With GGA-PBEsol, we obtain for orthorhombic Ag2Au3Cu3In6Sn2 in Fmm2, No. 42 a mean atomic volume of 19 Å3/atom. Calculations on the (110) surface plane of tetragonal AtPZn2 in I-42d, No. 122 (4.2 Å film) with mBEEF yield a VBM depth below vacuum of 6.1 eV. With r²SCAN, we obtain for the (10-10) surface of Ca2MgRh3 in P63/mmc (4.7 Å film) an E_vac − E_F of 2.8 eV. With r²SCAN-L, we obtain for the (110) surface plane of tetragonal AlCuNiZn in P4mm, No. 99 (6.1 Å film) an E_vac − E_F of 4.7 eV. With PET-OMat-S (machine-learned potential), we obtain for hexagonal Ga3Ir2RhZr3 in P-62m, No. 189 an incompressibility of 155 GPa. With LDA, we obtain for a neutral Na vacancy in Na2ZrF6 in P-31m (27-atom cell) a computed widest DOS gap near the Fermi level E_F of 6.825 eV and a computed energy separation between the highest filled and lowest empty states of 0.000 eV. With GGA-PBEsol, we obtain for Lu3In3Te2Se4 in P1 (remark: doubtful: it relaxed to a cell whose proportions differ from the given one's by over 8%) a mean atomic volume of 28 Å3/atom. With GGA-PBEsol, we obtain for Ni substituting for Fe in ScFe4Al8 in I4/mmm (1 in 8) a DOS near E_F (about ±0.4 eV) of 0.562 states/eV per atom, a spin polarization ratio near the Fermi energy of -20.59 %, a total magnetic moment per cell of 8.154 Bohr magnetons and a largest atomic spin magnetic moment of 1.516 Bohr magnetons. Calculations on a titanium atom occupying a calcium lattice site (Ti_Ca) in cubic monocalcium silicate perovskite in Pm-3m, No. 221 (1 in 8) with HSE yield a substitution energy E_sub of 3.1 eV. Calculations on tetragonal CoFePd2 in I4/mmm, No. 139 with PBEsol+DMFT yield a largest screened d-shell local moment in the paramagnetic phase of 2.856 Bohr magnetons and a largest instantaneous d-shell magnetic moment of 2.983 Bohr magnetons. With MS-B86bl, we obtain for W substituting for V (site 1 of 3) in V5Mo in P-3m1 (1 in 30) (remark: doubtful: it includes the strain energy of another functional's geometry) a substitution energy E_sub of -0.2 eV. With HISS, we obtain for a 2D slab of monoclinic I4MgV in P2/m, No. 10 (2 layers) an electron effective mass m* of 0.33 m_e. With PET-OMat-S (machine-learned potential), we obtain for monoclinic Ca5LaN4 in C2/m, No. 12 a mean atomic volume of 21 Å3/atom. Calculations on the (10-10) surface plane of hexagonal CaCu2Si in P6_3/mmc, No. 194 (10.5 Å film) with r²SCAN (remark: doubtful) yield a DOS near E_F (about ±0.2 eV) of 0.431 states/eV per atom. Calculations on the neutral niobium vacancy (V_Nb) (site 4 of 4) in rhombohedral MoNb4S10 in R3m, No. 160 (45-atom cell, from the pure elements) with r²SCAN+D3(BJ)-ATM yield a ΔE_f of 5.7 eV. Calculations on tetragonal CaIn9Sc2 in P4/mmm, No. 123 with MS-PBEl yield a DOS near E_F (about ±0.4 eV) of 0.462 states/eV per atom. Calculations on orthorhombic BrGaS in Pmn2_1, No. 31 with LDA yield a formation energy from the elements of -1.0 eV/atom. Calculations on hexagonal RuSbU in P-62m, No. 189 with LDA yield a DOS near E_F (about ±0.4 eV) of 2.034 states/eV per atom, a spin polarization ratio near the Fermi energy of 67.14 % and a largest atomic spin magnetic moment of 1.803 Bohr magnetons. With HSE, we obtain for the (100) surface plane of tetragonal Al4GaN5 in I-4, No. 82 (13.9 Å film) a γ_surf of 4.3 J m⁻². With r²SCAN, we obtain for the neutral silver vacancy (V_Ag) (site 1 of 2) in tetragonal Ag2Cl4Zn in I-4, No. 82 (35-atom cell) a mean outward displacement of first-shell atoms from the defect site of -0.028 angstrom and a maximum change in position of a host atom of 0.646 angstrom. Calculations on a neutral In vacancy (next to 2 N) in In2Ga2N3As in Cm (32-atom cell) with r²SCAN yield a DOS near E_F (about ±0.4 eV) of 0.069 states/eV per atom. Calculations on RuIrCu in P4/nmm with r²SCAN+D3(BJ)-ATM yield a formation energy from the elements of 0.1 eV/atom. Calculations on Cr substituting for Si (site 1 of 2) in keatite (SiO2) in P43212 (1 in 12) with r²SCAN yield a total magnetic moment per cell of 2 Bohr magnetons and a largest atomic spin magnetic moment of 1.583 Bohr magnetons. Calculations on orthorhombic Ca2Ir3Nb4Pt in Amm2, No. 38 with HSE (remark: doubtful: the cell and its end members may not have kept one structure) yield a ΔH_mix relative to CaNb2Ir2 (I4/mmm) and CaNb2Pt2 (I4/mmm) of -13.03 meV per atom.